DFT results

[Boltzmann equation in PET-MAD, on a structure that the potential relaxed and DFT didn't] hexagonal LiBC in P63/mmc, temperature: 300: ratio of coherences' conductivity κC to total lattice thermal conductivity at room temperature (Boltzmann equation, machine-learned force field) = 0.35 %, 4ph share of the total scattering rate of heat-carrying phonons at room temperature (phonon BTE with an ML potential) = 10.9 %, phonon mean-free-path at a normalised accumulated thermal conductivity of 0.5 at room temperature (Peierls–Boltzmann equation, ML interatomic potential) = 31.5 nm, a-axis lattice thermal conductivity at room temperature (BTE, machine-learned potential) = 107.11 W/mK, bb component of the lattice thermal conductivity tensor at room temperature (BTE with MLIP force constants) = 107.11 W/mK, lattice contribution to the c-axis thermal conductivity at room temperature from Boltzmann transport theory with a machine learning potential (MLP) = 18.77 W/mK
[Boltzmann equation in PET-MAD, on a structure that the potential relaxed and DFT didn't] hexagonal LiTaO2 in P63/mmc, temperature: 300: ratio of coherences' conductivity κC to total lattice thermal conductivity at room temperature (Boltzmann equation, machine-learned force field) = 0.49 %, 4ph share of the total scattering rate of heat-carrying phonons at room temperature (phonon BTE with an ML potential) = 10.5 %, phonon mean-free-path at a normalised accumulated thermal conductivity of 0.5 at room temperature (Peierls–Boltzmann equation, ML interatomic potential) = 34.2 nm, a-axis lattice thermal conductivity at room temperature (BTE, machine-learned potential) = 30.04 W/mK, bb component of the lattice thermal conductivity tensor at room temperature (BTE with MLIP force constants) = 30.04 W/mK, lattice contribution to the c-axis thermal conductivity at room temperature from Boltzmann transport theory with a machine learning potential (MLP) = 7.45 W/mK
[Boltzmann equation in PET-OMat, on a structure that the potential relaxed and DFT didn't] hexagonal Y3Cu3O7 in P63/m, temperature: 300: ratio of coherences' conductivity κC to total lattice thermal conductivity at room temperature (Boltzmann equation, machine-learned force field) = 5.87 %, 4ph share of the total scattering rate of heat-carrying phonons at room temperature (phonon BTE with an ML potential) = 7.7 %, phonon mean-free-path at a normalised accumulated thermal conductivity of 0.5 at room temperature (Peierls–Boltzmann equation, ML interatomic potential) = 101.2 nm, a-axis lattice thermal conductivity at room temperature (BTE, machine-learned potential) = 6.70 W/mK, bb component of the lattice thermal conductivity tensor at room temperature (BTE with MLIP force constants) = 6.70 W/mK, lattice contribution to the c-axis thermal conductivity at room temperature from Boltzmann transport theory with a machine learning potential (MLP) = 5.89 W/mK
[Boltzmann equation in PET-MAD, on a structure that the potential relaxed and DFT didn't] triclinic Ru3PtSb10Te2 in P1, temperature: 300, grain: 50: ratio of coherences' conductivity κC to total lattice thermal conductivity at room temperature (Boltzmann equation, machine-learned force field) = 0.92 %, 4ph share of the total scattering rate of heat-carrying phonons at room temperature (phonon BTE with an ML potential) = 3.1 %, phonon mean-free-path at a normalised accumulated thermal conductivity of 0.5 at room temperature (Peierls–Boltzmann equation, ML interatomic potential) = 176.3 nm, a-axis lattice thermal conductivity at room temperature (BTE, machine-learned potential) = 8.80 W/mK, bb component of the lattice thermal conductivity tensor at room temperature (BTE with MLIP force constants) = 8.77 W/mK, lattice contribution to the c-axis thermal conductivity at room temperature from Boltzmann transport theory with a machine learning potential (MLP) = 8.91 W/mK
[Boltzmann equation in PET-MAD, on a structure that the potential relaxed and DFT didn't] rhombohedral Ga19Sb15P4 in R3, temperature: 300: ratio of coherences' conductivity κC to total lattice thermal conductivity at room temperature (Boltzmann equation, machine-learned force field) = 1.75 %, 4ph share of the total scattering rate of heat-carrying phonons at room temperature (phonon BTE with an ML potential) = 9.5 %, phonon mean-free-path at a normalised accumulated thermal conductivity of 0.5 at room temperature (Peierls–Boltzmann equation, ML interatomic potential) = 427.8 nm, a-axis lattice thermal conductivity at room temperature (BTE, machine-learned potential) = 14.35 W/mK, bb component of the lattice thermal conductivity tensor at room temperature (BTE with MLIP force constants) = 14.35 W/mK, lattice contribution to the c-axis thermal conductivity at room temperature from Boltzmann transport theory with a machine learning potential (MLP) = 13.54 W/mK
[Boltzmann equation in PET-MAD, on a structure that the potential relaxed and DFT didn't] zinc-blende CdS, temperature: 300: ratio of coherences' conductivity κC to total lattice thermal conductivity at room temperature (Boltzmann equation, machine-learned force field) = 1.35 %, 4ph share of the total scattering rate of heat-carrying phonons at room temperature (phonon BTE with an ML potential) = 42.5 %, phonon mean-free-path at a normalised accumulated thermal conductivity of 0.5 at room temperature (Peierls–Boltzmann equation, ML interatomic potential) = 143.4 nm, a-axis lattice thermal conductivity at room temperature (BTE, machine-learned potential) = 13.59 W/mK, bb component of the lattice thermal conductivity tensor at room temperature (BTE with MLIP force constants) = 13.59 W/mK, lattice contribution to the c-axis thermal conductivity at room temperature from Boltzmann transport theory with a machine learning potential (MLP) = 13.59 W/mK [experiment: CdS (greenockite, P63mc): thermal conductivity = 14 W/(m K) (in the basal plane), thermal conductivity = 16 W/(m K) (along c)]
[Boltzmann equation in PET-MAD, on a structure that the potential relaxed and DFT didn't] monoclinic Tl2Ag4La2Y2Te9 in C2/m, temperature: 300: ratio of coherences' conductivity κC to total lattice thermal conductivity at room temperature (Boltzmann equation, machine-learned force field) = 35.52 %, 4ph share of the total scattering rate of heat-carrying phonons at room temperature (phonon BTE with an ML potential) = 16.6 %, phonon mean-free-path at a normalised accumulated thermal conductivity of 0.5 at room temperature (Peierls–Boltzmann equation, ML interatomic potential) = 4.6 nm, a-axis lattice thermal conductivity at room temperature (BTE, machine-learned potential) = 0.31 W/mK, bb component of the lattice thermal conductivity tensor at room temperature (BTE with MLIP force constants) = 0.59 W/mK, lattice contribution to the c-axis thermal conductivity at room temperature from Boltzmann transport theory with a machine learning potential (MLP) = 0.28 W/mK
[Boltzmann equation in PET-MAD, on a structure that the potential relaxed and DFT didn't] cubic OsS2 in Pa-3, temperature: 300: ratio of coherences' conductivity κC to total lattice thermal conductivity at room temperature (Boltzmann equation, machine-learned force field) = 0.71 %, 4ph share of the total scattering rate of heat-carrying phonons at room temperature (phonon BTE with an ML potential) = 6.8 %, phonon mean-free-path at a normalised accumulated thermal conductivity of 0.5 at room temperature (Peierls–Boltzmann equation, ML interatomic potential) = 97.0 nm, a-axis lattice thermal conductivity at room temperature (BTE, machine-learned potential) = 31.65 W/mK, bb component of the lattice thermal conductivity tensor at room temperature (BTE with MLIP force constants) = 31.65 W/mK, lattice contribution to the c-axis thermal conductivity at room temperature from Boltzmann transport theory with a machine learning potential (MLP) = 31.65 W/mK
[Boltzmann equation in PET-MAD, on a structure that the potential relaxed and DFT didn't] tetragonal Cu3HgZn2InSiTe8 in P-4, temperature: 300: ratio of coherences' conductivity κC to total lattice thermal conductivity at room temperature (Boltzmann equation, machine-learned force field) = 3.26 %, 4ph share of the total scattering rate of heat-carrying phonons at room temperature (phonon BTE with an ML potential) = 15.6 %, phonon mean-free-path at a normalised accumulated thermal conductivity of 0.5 at room temperature (Peierls–Boltzmann equation, ML interatomic potential) = 102.7 nm, a-axis lattice thermal conductivity at room temperature (BTE, machine-learned potential) = 3.22 W/mK, bb component of the lattice thermal conductivity tensor at room temperature (BTE with MLIP force constants) = 3.22 W/mK, lattice contribution to the c-axis thermal conductivity at room temperature from Boltzmann transport theory with a machine learning potential (MLP) = 2.67 W/mK
[Boltzmann equation in PET-MAD, on a structure that the potential relaxed and DFT didn't] rhombohedral KInHf2N4 in R-3m, temperature: 300: ratio of coherences' conductivity κC to total lattice thermal conductivity at room temperature (Boltzmann equation, machine-learned force field) = 2.25 %, 4ph share of the total scattering rate of heat-carrying phonons at room temperature (phonon BTE with an ML potential) = 8.0 %, phonon mean-free-path at a normalised accumulated thermal conductivity of 0.5 at room temperature (Peierls–Boltzmann equation, ML interatomic potential) = 23.3 nm, a-axis lattice thermal conductivity at room temperature (BTE, machine-learned potential) = 15.36 W/mK, bb component of the lattice thermal conductivity tensor at room temperature (BTE with MLIP force constants) = 15.36 W/mK, lattice contribution to the c-axis thermal conductivity at room temperature from Boltzmann transport theory with a machine learning potential (MLP) = 3.41 W/mK
[Boltzmann equation in PET-MAD, on a structure that the potential relaxed and DFT didn't] cubic Tl4Al3Si3O12F in P-43n, temperature: 300: ratio of coherences' conductivity κC to total lattice thermal conductivity at room temperature (Boltzmann equation, machine-learned force field) = 39.96 %, 4ph share of the total scattering rate of heat-carrying phonons at room temperature (phonon BTE with an ML potential) = 17.6 %, phonon mean-free-path at a normalised accumulated thermal conductivity of 0.5 at room temperature (Peierls–Boltzmann equation, ML interatomic potential) = 2.2 nm, a-axis lattice thermal conductivity at room temperature (BTE, machine-learned potential) = 1.34 W/mK, bb component of the lattice thermal conductivity tensor at room temperature (BTE with MLIP force constants) = 1.34 W/mK, lattice contribution to the c-axis thermal conductivity at room temperature from Boltzmann transport theory with a machine learning potential (MLP) = 1.34 W/mK
[Boltzmann equation in PET-MAD, on a structure that the potential relaxed and DFT didn't] Rb4ZnGa12Sb4P6 in I-43m, temperature: 300: ratio of coherences' conductivity κC to total lattice thermal conductivity at room temperature (Boltzmann equation, machine-learned force field) = 13.85 %, 4ph share of the total scattering rate of heat-carrying phonons at room temperature (phonon BTE with an ML potential) = 6.0 %, phonon mean-free-path at a normalised accumulated thermal conductivity of 0.5 at room temperature (Peierls–Boltzmann equation, ML interatomic potential) = 36.3 nm, a-axis lattice thermal conductivity at room temperature (BTE, machine-learned potential) = 1.79 W/mK, bb component of the lattice thermal conductivity tensor at room temperature (BTE with MLIP force constants) = 1.79 W/mK, lattice contribution to the c-axis thermal conductivity at room temperature from Boltzmann transport theory with a machine learning potential (MLP) = 1.79 W/mK
[Boltzmann equation in PET-MAD, on a structure that the potential relaxed and DFT didn't] tetragonal HgGa2SiAs4 in I-4, temperature: 300, grain: 50: ratio of coherences' conductivity κC to total lattice thermal conductivity at room temperature (Boltzmann equation, machine-learned force field) = 0.90 %, 4ph share of the total scattering rate of heat-carrying phonons at room temperature (phonon BTE with an ML potential) = 13.7 %, phonon mean-free-path at a normalised accumulated thermal conductivity of 0.5 at room temperature (Peierls–Boltzmann equation, ML interatomic potential) = 165.2 nm, a-axis lattice thermal conductivity at room temperature (BTE, machine-learned potential) = 7.68 W/mK, bb component of the lattice thermal conductivity tensor at room temperature (BTE with MLIP force constants) = 7.68 W/mK, lattice contribution to the c-axis thermal conductivity at room temperature from Boltzmann transport theory with a machine learning potential (MLP) = 5.75 W/mK
[Boltzmann equation in PET-MAD, on a structure that the potential relaxed and DFT didn't] rhombohedral Cs8AuIn5Ga6 in R-3c, temperature: 300: ratio of coherences' conductivity κC to total lattice thermal conductivity at room temperature (Boltzmann equation, machine-learned force field) = 25.71 %, 4ph share of the total scattering rate of heat-carrying phonons at room temperature (phonon BTE with an ML potential) = 6.3 %, phonon mean-free-path at a normalised accumulated thermal conductivity of 0.5 at room temperature (Peierls–Boltzmann equation, ML interatomic potential) = 17.2 nm, a-axis lattice thermal conductivity at room temperature (BTE, machine-learned potential) = 0.31 W/mK, bb component of the lattice thermal conductivity tensor at room temperature (BTE with MLIP force constants) = 0.31 W/mK, lattice contribution to the c-axis thermal conductivity at room temperature from Boltzmann transport theory with a machine learning potential (MLP) = 0.31 W/mK
[Boltzmann equation in PET-MAD, on a structure that the potential relaxed and DFT didn't] monoclinic ScSiO2N in C2/m, temperature: 300, grain: 20: ratio of coherences' conductivity κC to total lattice thermal conductivity at room temperature (Boltzmann equation, machine-learned force field) = 1.67 %, 4ph share of the total scattering rate of heat-carrying phonons at room temperature (phonon BTE with an ML potential) = 4.6 %, phonon mean-free-path at a normalised accumulated thermal conductivity of 0.5 at room temperature (Peierls–Boltzmann equation, ML interatomic potential) = 31.8 nm, a-axis lattice thermal conductivity at room temperature (BTE, machine-learned potential) = 9.33 W/mK, bb component of the lattice thermal conductivity tensor at room temperature (BTE with MLIP force constants) = 27.44 W/mK, lattice contribution to the c-axis thermal conductivity at room temperature from Boltzmann transport theory with a machine learning potential (MLP) = 19.97 W/mK
[Boltzmann equation in PET-MAD, on a structure that the potential relaxed and DFT didn't] monoclinic K2HgZn2SiTe6 in C2/c, temperature: 300: ratio of coherences' conductivity κC to total lattice thermal conductivity at room temperature (Boltzmann equation, machine-learned force field) = 47.00 %, 4ph share of the total scattering rate of heat-carrying phonons at room temperature (phonon BTE with an ML potential) = 20.5 %, phonon mean-free-path at a normalised accumulated thermal conductivity of 0.5 at room temperature (Peierls–Boltzmann equation, ML interatomic potential) = 17.1 nm, a-axis lattice thermal conductivity at room temperature (BTE, machine-learned potential) = 0.35 W/mK, bb component of the lattice thermal conductivity tensor at room temperature (BTE with MLIP force constants) = 0.35 W/mK, lattice contribution to the c-axis thermal conductivity at room temperature from Boltzmann transport theory with a machine learning potential (MLP) = 0.21 W/mK
[Boltzmann equation in PET-MAD, on a structure that the potential relaxed and DFT didn't] Na2AgCu3O6 in C2/m, temperature: 300: ratio of coherences' conductivity κC to total lattice thermal conductivity at room temperature (Boltzmann equation, machine-learned force field) = 4.00 %, 4ph share of the total scattering rate of heat-carrying phonons at room temperature (phonon BTE with an ML potential) = 15.0 %, phonon mean-free-path at a normalised accumulated thermal conductivity of 0.5 at room temperature (Peierls–Boltzmann equation, ML interatomic potential) = 16.1 nm, a-axis lattice thermal conductivity at room temperature (BTE, machine-learned potential) = 2.50 W/mK, bb component of the lattice thermal conductivity tensor at room temperature (BTE with MLIP force constants) = 25.57 W/mK, lattice contribution to the c-axis thermal conductivity at room temperature from Boltzmann transport theory with a machine learning potential (MLP) = 2.82 W/mK
[Boltzmann equation in PET-MAD, on a structure that the potential relaxed and DFT didn't] ZnSiP2 in I-42d, temperature: 300: ratio of coherences' conductivity κC to total lattice thermal conductivity at room temperature (Boltzmann equation, machine-learned force field) = 0.69 %, 4ph share of the total scattering rate of heat-carrying phonons at room temperature (phonon BTE with an ML potential) = 6.2 %, phonon mean-free-path at a normalised accumulated thermal conductivity of 0.5 at room temperature (Peierls–Boltzmann equation, ML interatomic potential) = 386.0 nm, a-axis lattice thermal conductivity at room temperature (BTE, machine-learned potential) = 26.43 W/mK, bb component of the lattice thermal conductivity tensor at room temperature (BTE with MLIP force constants) = 26.43 W/mK, lattice contribution to the c-axis thermal conductivity at room temperature from Boltzmann transport theory with a machine learning potential (MLP) = 24.60 W/mK
[Boltzmann equation in PET-MAD, on a structure that the potential relaxed and DFT didn't] YPtSb in F-43m, temperature: 300: ratio of coherences' conductivity κC to total lattice thermal conductivity at room temperature (Boltzmann equation, machine-learned force field) = 1.14 %, 4ph share of the total scattering rate of heat-carrying phonons at room temperature (phonon BTE with an ML potential) = 5.6 %, phonon mean-free-path at a normalised accumulated thermal conductivity of 0.5 at room temperature (Peierls–Boltzmann equation, ML interatomic potential) = 61.1 nm, a-axis lattice thermal conductivity at room temperature (BTE, machine-learned potential) = 3.95 W/mK, bb component of the lattice thermal conductivity tensor at room temperature (BTE with MLIP force constants) = 3.95 W/mK, lattice contribution to the c-axis thermal conductivity at room temperature from Boltzmann transport theory with a machine learning potential (MLP) = 3.95 W/mK